- orthorhombic CuRhCa3 [Pmmn]: rev-vdW-DF2 (remark: doubtful: it includes the strain energy of another functional's geometry) E_f -0.2 eV per atom